Calculated properties

optB86b-vdW on r2SCAN geometries gives a Na atom occupying a Sc lattice site in ScAl in Pm$\bar{3}$m (element-rich limits at μ$_i$ = μ$_i$(pure element) or where a vacancy formation energy reaches zero, other compounds neglected) (remark: not checked against measurements) a solution energy (Sc-rich, Na from bulk Na) of 1.46 eV and a solution energy (Al-rich, Na from bulk Na) of 0.51 eV.
PBEsol on r2SCAN geometries predicts that Re_Si in TiSi in Pnma, No. 62 (remark: not checked against measurements) has a solution energy (against bulk Re and bulk Si) of 2.65 eV.
PBEsol on r2SCAN geometries gives ruthenium interstitial in amorphous WO3 (q = +3 e, Fermi level in mid-gap, arithmetic mean over the global-minimum sites of the cells) (remark: not checked against measurements; a learned potential made the glass; the glass settled further in some cells) a solution energy (against bulk Ru) of -0.53 eV and a solution energy (against a free Ru atom) of -8.30 eV.
optB86b-vdW on r2SCAN geometries predicts that Re_Si in NbSi2 in P6222, No. 180 (remark: not checked against measurements) has a solution energy (against bulk Re and bulk Si) of 2.47 eV.
r2SCAN+rVV10 on rescaled r2SCAN geometries gives Br at a vacancy trap on the Ti sublattice of TiSi2 in Cmcm, No. 63 (Br coordination: 8 Si, incl. E_f(V_Ti) vs. elemental Ti, Br source: HBr, H2 released) (remark: not checked against measurements) a solution energy (without zero-point energy) of 7.61 eV and a solution energy (with zero-point energy from r2SCAN) of 7.61 eV.
PBE0-D3(BJ) on r2SCAN+rVV10 geometries predicts that one CH4 molecule in amorphous phase of TiSi2O6 (at the minimum-energy site of one simulation cell, centre 3.24 Å from the closest atom of the guest-free glass, closest contact H···O = 2.45 Å) (remark: not checked against measurements; a learned potential made the glass) has a solution energy (from the free gas, negative if bound) of -0.36 eV.
optB86b-vdW on r2SCAN geometries gives Au_Mo in Mo2C in Pbcn, No. 60 (chemical potentials bounded by the elemental phases or spontaneous vacancy formation, competing compounds not considered) (remark: not checked against measurements) a solution energy (Mo-rich, Au from bulk Au) of 2.89 eV and a solution energy (C-rich, Au from bulk Au) of 2.61 eV.
r2SCAN+rVV10 on rescaled r2SCAN geometries gives interstitial B in TiAlN2 in I41/amd (most stable site, B next to 3 N and 1 Al, B taken from α-rhombohedral B) (remark: not checked against measurements) a solution energy (without zero-point energy) of 5.87 eV.
PBEsol on r2SCAN geometries gives Cu_Al in AuAl2 in Fm-3m, No. 225 (chemical potentials bounded by the elemental phases or spontaneous vacancy formation, competing compounds not considered) (remark: not checked against measurements) a solution energy (Au-rich, Cu from bulk Cu) of 0.32 eV and a solution energy (Al-rich, Cu from bulk Cu) of 1.00 eV.
PBEsol on r2SCAN geometries gives Al_Si in Pd2Si in P-62m, No. 189 (most favorable crystallographically distinct site, rich conditions limited only by the pure elements or spontaneous vacancies, no other intermetallics or compounds included) (remark: not checked against measurements) a solution energy (Pd-rich, Al from bulk Al) of -2.51 eV and a solution energy (Si-rich, Al from bulk Al) of -0.22 eV.
RPBE on r2SCAN geometries predicts that interstitial Ir in Mo3Si in Pm-3n (remark: not checked against measurements) has a solution energy (against bulk Ir) of 5.28 eV.